| Crystal | Method | Remark | Segregation energy from the same defect in bulk MoSi2 (negative if bound) [eV] |
|---|---|---|---|
| diffusion of the pair of substitutional Al and a vacancy on Si sites along the (211) twin boundary in C11b MoSi2 | GGA-PBEsol | not checked against measurements | -1.36 |